DFT results

Ti₅SiN₈ [I-4], neutral Nᵢ center, supercell of 28 atoms
functional: DFT (r2SCAN)
remark: doubtful
net spin magnetization integrated over the cell: 1 Bohr magnetons

Ti₂PbBaO₆ [Imm2], Fe_{Ti} center, Fe doping level: 12.5%
functional: PBEsol+U
net spin magnetization integrated over the cell: 4 Bohr magnetons
maximum spin magnetic moment on a single atom: 3.498 Bohr magnetons

antimony selenoiodide [Pnma], P_{Se} center, substituted fraction x = 1/8
functional: optB88-vdW
remark: doubtful
net spin magnetization integrated over the cell: 0.164 Bohr magnetons
maximum spin magnetic moment on a single atom: 0.040 Bohr magnetons

TiHfSi₂O₈ [I-4m2], N_{O} center (site 2 of 2), substituted fraction x = 1/24
functional: DFT-PBE
net spin magnetization integrated over the cell: 1 Bohr magnetons
maximum spin magnetic moment on a single atom: 0.508 Bohr magnetons

B2 cobalt aluminide [Pm-3m], Pd_{Co} center, substituted fraction x = 1/16
functional: DFT-PBE
net spin magnetization integrated over the cell: 0.429 Bohr magnetons
maximum spin magnetic moment on a single atom: 0.225 Bohr magnetons

ZrHfSi₂O₈ [I-4m2], N_{O} center (site 1 of 2), N doping level: 12.5%
functional: DFT-PBEsol
net spin magnetization integrated over the cell: 1 Bohr magnetons
maximum spin magnetic moment on a single atom: 0.277 Bohr magnetons

HgMgSeTe [R3m], Sb_{Te} center (next to 3 Hg and 1 Mg), substituted fraction x = 1/8
functional: DFT-PBEsol
remark: doubtful: the moment doesn't fit the electron count, so bands are partly filled on this k-mesh
net spin magnetization integrated over the cell: 0.631 Bohr magnetons
maximum spin magnetic moment on a single atom: 0.096 Bohr magnetons

silver(I) iodide [I-4m2], neutral Liᵢ center, biaxially strained by +3% in the (001) plane, cell of 32 atoms
functional: hybrid DFT (HSE06)
remark: doubtful
net spin magnetization integrated over the cell: 0.999 Bohr magnetons
maximum spin magnetic moment on a single atom: 0.141 Bohr magnetons

W3MoSe4Te4 [Cm], neutral Se interstitial, 24-atom cell
functional: DFT (r2SCAN)
remark: doubtful: the moment doesn't fit the electron count, so bands are partly filled on this k-mesh
net spin magnetization integrated over the cell: 1.874 Bohr magnetons
maximum spin magnetic moment on a single atom: 0.575 Bohr magnetons

β-germanium(IV) nitride, neutral V_{Ge} center, supercell of 42 atoms
functional: DFT-PBE
net spin magnetization integrated over the cell: 4 Bohr magnetons

HfSiO4 [F-43m], Ga substituting for Si, 1 in 4
functional: DFT-PBEsol
net spin magnetization integrated over the cell: 0.998 Bohr magnetons
maximum spin magnetic moment on a single atom: 0.072 Bohr magnetons

Zn₂CdS₃ [P3m1], Cu_{Cd} center, substituted fraction x = 1/4
functional: DFT-PBEsol
remark: doubtful: the moment doesn't fit the electron count, so bands are partly filled on this k-mesh
net spin magnetization integrated over the cell: 0.554 Bohr magnetons
maximum spin magnetic moment on a single atom: 0.181 Bohr magnetons

lithium hydroxide [P4/nmm], neutral V_{Li} center, supercell of 48 atoms
functional: PBE+D3(BJ)
net spin magnetization integrated over the cell: 0.999 Bohr magnetons
maximum spin magnetic moment on a single atom: 0.056 Bohr magnetons

Ge₃Si₃N₈ [R3], Al_{Ge} center, substituted fraction x = 1/6
functional: PW91
remark: doubtful
net spin magnetization integrated over the cell: 0.996 Bohr magnetons

NbGaS₂Se₂ [Pm], neutral V_{Ga} center, supercell of 24 atoms
functional: PBE+D3(BJ)
net spin magnetization integrated over the cell: 0.999 Bohr magnetons
maximum spin magnetic moment on a single atom: 0.175 Bohr magnetons

MgSO4 [Cmcm], neutral Mg-on-S antisite, 36-atom cell
functional: MS2
remark: doubtful: the run may have ended in a false, metastable or unconverged electronic or spin state
net spin magnetization integrated over the cell: 4 Bohr magnetons
maximum spin magnetic moment on a single atom: 0.738 Bohr magnetons